DFT results

HSE06 hybrid DFT run on Hf2ZrN (Cmmm), (100) surface, 4.8 Å film (remark: doubtful: it includes the strain energy of another functional's geometry) finished: surface formation energy = 1.87 J m⁻²
PET-OMat-S+D3(BJ) (machine-learned potential) run on trigonal RbScGeCl6 (P312, no. 149) finished: elastic modulus C44 = 8.15 GPa, polycrystalline Poisson's ratio ν (Hill average) = 0.360, polycrystalline P-wave velocity = 3.053 km s⁻¹, shear sound speed (polycrystalline) = 1.429 km s⁻¹, Debye temperature (elastic) = 153.3 K
r²SCAN+rVV10 run on orthorhombic W2Ir3Co3 (Amm2, no. 38), Ag substitutional on Ir (site 1 of 2), substituted fraction x = 1/12 finished: average DOS within approximately ±0.4 eV of the Fermi level = 0.551 states/eV per atom, degree of spin polarisation around E_F = 7.91 %, net spin magnetisation per cell = 12.71 μB, maximum local spin moment = 1.559 μB
HSE06 hybrid DFT run on orthorhombic germanium monoxide (Pmn21, no. 31) finished: computed direct band gap = 2.548 eV
r2SCAN meta-GGA run on hexagonal SnZnSe2 (P63mc, no. 186) finished: computed direct band gap = 0.967 eV
HSE06 hybrid DFT run on SiO2 (Cc), Sb substituting for Si (site 2 of 2), 1 in 12 finished: lattice parameter a = 5.092 Å, unit-cell edge length b = 8.964 Å, lattice constant c = 8.269 Å, average distance from the dopant site to its 4 nearest neighbors = 1.949 Å, relative change in mean atomic volume = 1.471 %
DD-r²SCANH run on monoclinic CoVO4 (C2/m, no. 12), Ti substitutional on vanadium, substituted fraction x = 1/6 (remark: doubtful) finished: computed maximum bandgap in the neighbourhood of the Fermi energy = 1.695 eV
SevenNet-l3i5 (machine-learned potential) run on LaSc2Ni (P4/mmm) finished: lowest zone-center optical phonon frequency (negative if imaginary) = 25.09 cm-1
r2SCAN meta-GGA run on D022 NbPd3 (I4/mmm), Cd substituting for Nb, 1 in 9 finished: average DOS within approximately ±0.4 eV of the Fermi level = 0.476 states/eV per atom
HSE06 hybrid DFT run on SrPd2ZnAl (I-4m2), (100) surface, 8.3 Å film finished: computed band-gap energy = 0.00 eV
r²SCAN+SOC run on BaAu2SnS4 (I222), (010) surface, 11.5 Å film finished: electron affinity (EA) = 4.30 eV
DFT (PBEsol) run on In6PAs5 (R3), O substituting for As (site 2 of 3), 1 in 20 (remark: doubtful) finished: substitutional energy = -0.89 eV